Crystal  Space group  Case  Method  Remark  Result
conversion of adsorbed SiH4 to adsorbed SiH3 plus adsorbed hydrogen on Rh(111) covered beforehand by 1.3 hfac per nm²  -  1.57 nm² cell, hfac: hexafluoroacetylacetonate  harmonic transition-state theory on r2SCAN+rVV10//rev-vdW-DF2  the same calculation in rev-vdW-DF2 missed its lab check on clean surfaces' barriers; an adsorbed state may be short-lived; only a state on top of the layer, and a chemisorbed one may have been missed; it may split as it lands; no saddle, as the path falls straight to the products; the slab's lower magnetic state isn't used; further bonds break past the saddle  base-10 logarithm of the forward reaction rate constant in s⁻¹ at 200 °C 12.6; base-10 logarithm of the forward reaction rate constant in s⁻¹ at 300 °C 12.6; base-10 logarithm of the forward reaction rate constant in s⁻¹ at 400 °C 12.6
amorphous MgSiO3  -  reaction Si-O + HBr → Si-Br + H-O of one molecule with one Si-O bond, lowest found in a search over such bonds  r2SCAN on r2SCAN+rVV10 geometries  the same calculation in r2SCAN+rVV10 missed its lab check on reaction energies; a learned potential made the glass; the search is unsure in glasses with a metal; the attacked bond doesn't fully break  E(product) − E(empty glass) − E(free molecule) 0.85 eV
palladium monosilicide (PdSi)  Pnma  freestanding (100) thin film (t = 1.12 nm), 16 atomic layers, Si termination top and bottom, bulk-truncated d_12(Si–Pd) = 0.97 Å  RPBE on rescaled r2SCAN geometries  -  density of states at the Fermi level 0.378 states/(eV atom)
Cl-doped 2H-WS2 (P63/mmc) with 2.08% of S sites substituted (7.7×10²⁰ cm⁻³)  -  layered bulk, q = 0 dopants in a periodic supercell, cell fixed at the host r2SCAN+rVV10 lattice, dopant site 3m, spin-orbit coupling not included  r2SCAN on r2SCAN+rVV10 geometries  not checked against measurements; another form is close in energy, and other methods may prefer it; the sampled k-points may miss some valleys  E_F − E_C (undoped host with the same number of electrons in jellium) 0.162 eV